Computed values

[DFT-LDA] RuNiAl [Cmcm], (001) surface, 9.4 Å film (remark: doubtful: it includes the strain energy of another functional's geometry): surface energy = 2.43 J/m²
[GGA-PBEsol] double perovskite FeCa2SbO6, Mn at the Fe position (Mn_Fe), 1-in-4 replacement (remark: not the ground state): net spin moment of the cell = 17 μB, largest spin moment on one atom = 3.755 μB
[WC] Ba3CrN3 [P63/m], (0001) surface, 5.4 Å film: ionization energy = 0.98 eV
[EAM (force field)] AlW2 [No. 164]: lowest optical phonon at the zone centre (negative if imaginary) = 118.5 cm⁻¹
[PET-OMAD-S (machine-learned potential)] SnInYBr6 [No. 149]: formation energy = -1.36 eV per atom
[DFT-LDA] Nb3Al4C6 [No. 166], neutral Al antisite on the Nb site (Al_Nb) (site 1 of 2), simulation box of 52 atoms: density of states within about 0.4 eV of the Fermi level = 0.237 states/eV per atom
[PBEsol+DMFT] α-WO3 [No. 130], Rh at the W position (Rh_W), 12.5% Rh substitution: largest lasting moment of a d shell in the paramagnet = 1.315 μB, largest instantaneous moment of a d shell = 1.902 μB
[HSE] Ga8P5Sb3 [No. 146], neutral vacancy on the Ga sublattice (V_Ga) (next to 4 P), 32-atom simulation cell, with respect to the elemental phases (remark: doubtful: it includes the strain energy of another functional's geometry): formation energy = 3.15 eV
[BEEF-vdW] CoMn2Cr [No. 225], Ni at the Co position (Ni_Co), 1-in-8 replacement (remark: doubtful: it includes the strain energy of another functional's geometry): substitution energy = 0.34 eV
[HSEsol] Bi2Sb2SeSTe4, sheet: electron affinity = 4.50 eV
[PET-MAD-S 1.6 (machine-learned potential)] AgAu3Hg4Se2S2 [P1] (remark: doubtful: it relaxed to a cell whose proportions differ from the given one's by over 8%): formation energy = -0.17 eV per atom
[optB88-vdW] Al3MnY3Ge2 [No. 189], (10-10) surface plane, 6.0 Å slab (remark: not the ground state): density of states within about 0.2 eV of the Fermi level = 0.820 states/eV per atom, spin polarisation near the Fermi level = -42.98 %, largest spin moment on one atom = 2.717 μB
[GGA-PBEsol] Fe4MoHf [No. 216], Zr at the Hf position (Zr_Hf), 1-in-4 replacement: substitution energy = 0.21 eV
[r²SCAN] PtTe [P63/mmc], Li substituting for Pt, 1 in 16: density of states within about 0.4 eV of the Fermi level = 0.508 states/eV per atom
[HISS] CaSb2O4 [No. 12], sheet, thickness of 2 layers: calculated band gap = 4.13 eV
[vdW-DF2] CaBi2S4 [R-3m], sheet, 1 layer: ionization energy = 6.98 eV
[HSE] SrWO4 [C2/c], Ag substituting for Sr, 1 in 4 (remark: doubtful: it includes the strain energy of another functional's geometry): substitution energy = 8.99 eV
[GGA-PBEsol] BiTi4N2S [No. 187]: lowest optical phonon at the zone centre (negative if imaginary) = 73.69 cm⁻¹
[HSE] K6O2Se [P-31m], (11-20) surface, 13.8 Å film: mean distance to the nearest neighbour = 2.610 Å, distance between the film's outermost nuclei = 12.59 Å, shortest distance between two atoms = 2.405 Å
[SCAN+rVV10] InAl4LiS4Se4 [No. 111] (remark: doubtful: it includes the strain energy of another functional's geometry): energy of mixing from LiIn5S4Se4 and LiAl5S4Se4 in the P-42m structure = -10.56 meV/atom
[HSE] chalcopyrite ZnGeAs2 [I-42d]: calculated widest gap near the Fermi level = 1.117 eV, calculated gap between filled and empty levels = 1.117 eV; vs lab value: band gap = 1.15 eV
[HSE] Sn2CdO2Br2, N at the O position (N_O) in a sheet, 25% N substitution (remark: doubtful): work function = 5.91 eV
[HSE] ZnAcAsO [No. 129], (100) surface plane, 8.3 Å slab: calculated band gap = 1.73 eV
[HSE] Sn6Au2Pd, (100) film, film thickness ~10 Å, plane indexed on the ordered lattice, Ge replacing the outermost Sn atoms: calculated band gap = 0.00 eV